Calculated properties

We ran r2SCAN+rVV10 on hexagonal AlN (aluminum nitride) in P6_3/mmc, #194 (remark: doubtful: it includes the strain energy of another functional's geometry) and found that its ΔE relative to the WZ phase is 317.9 meV/atom.
When hexagonal GaN (gallium nitride) in P6_3/mmc, #194 is calculated with PBE+D3(BJ) (remark: doubtful: it includes the strain energy of another functional's geometry), the ΔE relative to the WZ phase is 565.8 meV/atom.